First-principles data

HSE06-D3//r2SCAN+rVV10 predicts that NF3 adsorbed on germanium (100)-(2×1) terminated with one H per dimer atom (coverage 0.78 per nm², reacted: split into NF2 (on Ge) and F (on Ge), 1 F-N bond opened) (remark: not checked against measurements; other products may be lower) has an adsorption energy with surface reaction, referenced to the gas-phase molecule (exothermic negative) of -1.97 eV.

rev-vdW-DF2 predicts that BuPO3H2 adsorbed on bare W(110) (coverage 0.67 per nm², reacted: split into C4H10PO2 (on W) and OH (on W), 1 P-O bond opened) (remark: the same calculation in r2SCAN+rVV10 missed its lab check; other products may be lower) has an adsorption energy with surface reaction, referenced to the gas-phase molecule (exothermic negative) of -3.49 eV.

HSE06-D3//r2SCAN+rVV10 predicts that H2O adsorbed on bare monoclinic HfO2(001) (coverage 0.95 per nm², reacted: split into OH (on Hf) and H (on O), 1 O-H bond opened) (remark: the surface is metastable, as it has a lower form; other products may be lower) has an adsorption energy with surface reaction, referenced to the gas-phase molecule (exothermic negative) of -2.52 eV.

r2SCAN+rVV10 predicts that HfCp(NMe2)3 adsorbed on bare RuAl(110) (coverage 1.00 per nm², reacted: split into HfC11H22N3 (on Al and Ru) and H (on Ru), 4 Hf-C and 1 C-H bonds opened) (remark: this method missed its lab check; other products may be lower) has an adsorption energy with surface reaction, referenced to the gas-phase molecule (exothermic negative) of -3.31 eV.

rev-vdW-DF2//r2SCAN+rVV10 gives SiH2 adsorbed on Si(100)-(2×1), with one OH and one H on each dimer, and every OH on the same side of the row (coverage 0.85 per nm², reacted: SiOH3 (with OH from the surface, on Si)) (remark: not checked against measurements; other products may be lower) an adsorption energy with surface reaction, referenced to the gas-phase molecule (exothermic negative) of -2.99 eV.

rev-vdW-DF2 gives HBr/TiN(100), clean surface (coverage 0.86 per nm², reacted: split into Br (on Ti) and H (on Ti), 1 Br-H bond opened) (remark: the same calculation in r2SCAN+rVV10 missed its lab check; other products may be lower) an adsorption energy with surface reaction, referenced to the gas-phase molecule (exothermic negative) of -1.48 eV.

r2SCAN+rVV10 predicts that atomic F adsorbed on α-cristobalite SiO2(101) with 4.9 OCH3 per nm² (coverage 0.61 per nm², reacted: HF (with H from the surface, unbound)) (remark: not checked against measurements; other products may be lower) has an adsorption energy with surface reaction, referenced to the gas-phase molecule (exothermic negative) of -2.22 eV.

rev-vdW-DF2 gives H2Se on an otherwise clean Mo(110) surface (coverage 0.89 per nm², reacted: split into Se (on Mo) and 2 × H (on Mo), 2 Se-H bonds opened) (remark: the same calculation in r2SCAN+rVV10 missed its lab check; other products may be lower) an adsorption energy with surface reaction, referenced to the gas-phase molecule (exothermic negative) of -4.83 eV.

RPBE predicts that O2 on an otherwise clean Ru(0001) surface (coverage 0.99 per nm², reacted: split into 2 × O (on Ru), 1 O-O bond opened) (remark: the same calculation in r2SCAN+rVV10 missed its lab check; other products may be lower) has an adsorption energy with surface reaction, referenced to the gas-phase molecule (exothermic negative) of -4.92 eV.

HSE06-D3//r2SCAN+rVV10 gives H2Se on bare alpha-Al2O3(0001) (coverage 0.73 per nm², reacted: split into SeH (on Al) and H (on O), 1 Se-H bond opened) (remark: not checked against measurements; other products may be lower) an adsorption energy with surface reaction, referenced to the gas-phase molecule (exothermic negative) of -1.80 eV.

vdW-DF2 predicts that BCl3 on an otherwise clean Ti(0001) surface (coverage 0.84 per nm², reacted: split into B (on Ti) and 3 × Cl (on Ti), 3 B-Cl bonds opened) (remark: the same calculation in r2SCAN+rVV10 missed its lab check; other products may be lower) has an adsorption energy with surface reaction, referenced to the gas-phase molecule (exothermic negative) of -6.26 eV.

ωB97M-V//r2SCAN+rVV10 gives EtSH adsorbed on bare β-Ga2O3(010) (coverage 0.73 per nm², reacted: split into C2H5S (on Ga) and H (on O), 1 S-H bond opened) (remark: not checked against measurements; the surface is metastable, as it has a lower form; other products may be lower) an adsorption energy with surface reaction, referenced to the gas-phase molecule (exothermic negative) of -2.95 eV.

rev-vdW-DF2//r2SCAN+rVV10 gives SiCl4 on the bare surface of amorphous InGaZnO4 (coverage 0.86 per nm², reacted: split into SiCl3 (on O and Zn) and Cl (on Ga), 1 Si-Cl bond opened) (remark: not checked against measurements; one small patch, and a learned potential made the glass; other products may be lower) an adsorption energy with surface reaction, referenced to the gas-phase molecule (exothermic negative) of -2.66 eV.

ωB97M-V//r2SCAN+rVV10 predicts that AlMe2(OiPr) adsorbed on Si0.5Ge0.5(100), with OH on each dimer's Si and H on its Ge, on alternate sides of the row (coverage 0.82 per nm², reacted: AlC5H14O2 (with OH from the surface, on Si)) (remark: not checked against measurements; one random arrangement of the alloy; counts from the monomer, though the vapour can be largely dimers; other products may be lower) has an adsorption energy with surface reaction, referenced to the gas-phase molecule (exothermic negative) of -1.68 eV.

ωB97M-V//r2SCAN+rVV10 predicts that HCl adsorbed on fluorinated bixbyite Y2O3(111), with 9.3 F per nm² (coverage 0.52 per nm², reacted: split into Cl (on Y) and H (on O), 1 Cl-H bond opened) (remark: not checked against measurements; one of several forms of this termination; other products may be lower) has an adsorption energy with surface reaction, referenced to the gas-phase molecule (exothermic negative) of -1.70 eV.

r2SCAN+rVV10 predicts that Al(CH3)2Cl/GaN(10-10) (clean surface) (coverage 1.01 per nm², reacted: split into AlCH3Cl (on Ga and N) and CH3 (on Ga), 1 Al-C bond opened) (remark: not checked against measurements; counts from the monomer, though the vapour can be largely dimers; other products may be lower) has an adsorption energy with surface reaction, referenced to the gas-phase molecule (exothermic negative) of -3.60 eV.

vdW-DF2 gives SiH3(NMe2) adsorbed on bare β-Mo2N(001) (coverage 0.69 per nm², reacted: split into SiC2H7N (on Mo) and 2 × H (on Mo), 2 Si-H bonds opened) (remark: the same calculation in r2SCAN+rVV10 missed its lab check; the surface is metastable, as it has a lower form; other products may be lower) an adsorption energy with surface reaction, referenced to the gas-phase molecule (exothermic negative) of -1.86 eV.

vdW-DF2 predicts that GeCl4 on an otherwise clean Ir(111) surface (coverage 0.98 per nm², reacted: split into GeCl3 (on Ir) and Cl (on Ir), 1 Ge-Cl bond opened) (remark: the same calculation in r2SCAN+rVV10 missed its lab check; other products may be lower) has an adsorption energy with surface reaction, referenced to the gas-phase molecule (exothermic negative) of -1.78 eV.

rev-vdW-DF2 predicts that BCl3 on an otherwise clean Rh(111) surface (coverage 1.01 per nm², reacted: split into BCl2 (on Rh) and Cl (on Rh), 1 B-Cl bond opened) (remark: the same calculation in r2SCAN+rVV10 missed its lab check; other products may be lower) has an adsorption energy with surface reaction, referenced to the gas-phase molecule (exothermic negative) of -2.21 eV.

r2SCAN+rVV10 predicts that Br2 on an otherwise clean Co(0001) surface (coverage 1.19 per nm², reacted: split into 2 × Br (on Co), 1 Br-Br bond opened) (remark: this method missed its lab check) has an adsorption energy with surface reaction, referenced to the gas-phase molecule (exothermic negative) of -5.01 eV.

r2SCAN+rVV10 gives tBuNH2 adsorbed on hydroxylated anatase TiO2(001), with 4.7 terminal OH per nm² (coverage 0.78 per nm², reacted: C4H12N (with H from the surface, unbound)) (remark: not checked against measurements; the real surface's reconstruction is left out; other products may be lower) an adsorption energy with surface reaction, referenced to the gas-phase molecule (exothermic negative) of -1.41 eV.

rev-vdW-DF2//r2SCAN+rVV10 predicts that H2O on GaAs(110) with full OH coverage of the top Ga atoms and full H coverage of the top As atoms (one per atom) (coverage 0.74 per nm², reacted: split into OH2 (with H from the surface, unbound) and H (on O), 1 O-H bond opened) (remark: not checked against measurements; the surface is metastable, as it has a lower form; other products may be lower) has an adsorption energy with surface reaction, referenced to the gas-phase molecule (exothermic negative) of -1.10 eV.

HSE06-D3//r2SCAN+rVV10 predicts that clean beta-phase Si3N4(0001) substrate after O3 adsorption (coverage 0.67 per nm², reacted: split into O (on Si) and O2 (on N and Si), 1 O-O bond opened) (remark: not checked against measurements; the surface is metastable, as it has a lower form; other products may be lower) has an adsorption energy with surface reaction, referenced to the gas-phase molecule (exothermic negative) of -5.37 eV.

RPBE predicts that SiH3Cl on an otherwise clean Cu(111) surface (coverage 1.14 per nm², reacted: split into SiH2Cl (on Cu) and H (on Cu), 1 Si-H bond opened) (remark: the same calculation in r2SCAN+rVV10 missed its lab check; other products may be lower) has an adsorption energy with surface reaction, referenced to the gas-phase molecule (exothermic negative) of -0.13 eV.

RPBE predicts that H2 adsorbed on bare θ-TaN(0001), ending in Ta (coverage 1.12 per nm², reacted: split into 2 × H (on Ta), 1 H-H bond opened) (remark: the same calculation in r2SCAN+rVV10 missed its lab check; the surface is metastable, as it has a lower form) has an adsorption energy with surface reaction, referenced to the gas-phase molecule (exothermic negative) of -2.36 eV.